Computed values

At the r2SCAN level, tetragonal Cu2AsSe4 (P-42m) shows an E_form of -0.11 eV/atom.
According to r2SCAN, tetragonal Hf2MnCo2Al5 (P4/mbm) has an E_form of -0.46 eV/atom.
According to r2SCAN, La5Ga2Si (I4/mcm) has an E_form of -0.58 eV/atom.
According to r2SCAN+rVV10, monoclinic Cs8Au3Cl4 (C2/m) has an E_form of -1.30 eV/atom.
At the r2SCAN+rVV10 level, Ag2TeSeS2 (Cc) shows an E_form of -0.07 eV/atom.
According to r2SCAN, Cu3Al4PaO12 (Im-3) has an E_form of -2.52 eV/atom.
At the r2SCAN level, monoclinic Zr2NiGa3 (Cm) shows an E_form of -0.65 eV/atom.
At the r2SCAN level, monoclinic Cu4SnS4 (P21/c) shows an E_form of -0.34 eV/atom. In the lab, Cu4SnS4 (Pnma) shows a formation enthalpy of -327.7 kJ/mol, or -0.3774 eV/atom (298 K, EMF).
According to r2SCAN+rVV10, monoclinic Cs2KUS4 (P2/m) has an E_form of -1.59 eV/atom.
At the r2SCAN+U level, rhombohedral Cs2NaV3F12 (R-3) shows an E_form of -3.22 eV/atom.
According to r2SCAN+rVV10, monoclinic InGeF3 (Cm) has an E_form of -2.04 eV/atom.
According to r2SCAN, CaZn2Sn2 (P21/m) has an E_form of -0.32 eV/atom.
At the r2SCAN+rVV10 level, monoclinic Cs2Ce2HfS6 (C2/m) shows an E_form of -2.04 eV/atom.
At the r2SCAN level, tetragonal Sc3PtAg2 (P4/mmm) shows an E_form of -0.63 eV/atom.
At the r2SCAN+rVV10 level, monoclinic RbCdSnBr5 (C2/c) shows an E_form of -1.16 eV/atom.
According to r2SCAN, Hf4Nb2Sn3C3 (C2/c) has an E_form of -0.72 eV/atom.
According to r2SCAN, orthorhombic Mg5Tl2 (Ibam) has an E_form of -0.06 eV/atom.
At the r2SCAN+rVV10 level, monoclinic CsHIF (Cm) shows an E_form of -1.74 eV/atom.
At the r2SCAN level, Ag2NpO2(PO4)2 (C2/m) shows an E_form of -1.97 eV/atom.
At the r2SCAN level, orthorhombic Ti2NiRh2 (Cmc21) shows an E_form of -0.63 eV/atom.
According to r2SCAN, Y7Rh2S2 (Imm2) has an E_form of -1.13 eV/atom.
According to r2SCAN, Ta3Nb2 (I4/mmm) has an E_form of 0.00 eV/atom.
According to r2SCAN+rVV10, triclinic C14H17N3O2 (P-1) has an E_form of -0.09 eV/atom.
At the r2SCAN level, orthorhombic RbTa3O6(TeO3)2 (Pbcm) shows an E_form of -2.41 eV/atom.
According to r2SCAN, monoclinic La6Ga2C (P21/c) has an E_form of -0.39 eV/atom.
At the r2SCAN level, Rh3Se2 (C2/c) shows an E_form of -0.24 eV/atom.
At the r2SCAN level, tetragonal SrMnCoP2 (I-4m2) shows an E_form of -0.86 eV/atom.
According to r2SCAN, hexagonal Mg15Co (P-6m2) has an E_form of 0.06 eV/atom.
At the r2SCAN level, Ta2Pt9In (P4/mmm) shows an E_form of -0.64 eV/atom.
According to r2SCAN+rVV10, TlBiGeS4 (P21/c) has an E_form of -0.48 eV/atom.
According to r2SCAN, tetragonal Mg2Pd (I4/mcm) has an E_form of -0.53 eV/atom.
According to r2SCAN+rVV10, KBeInCl4 (P21/m) has an E_form of -1.72 eV/atom.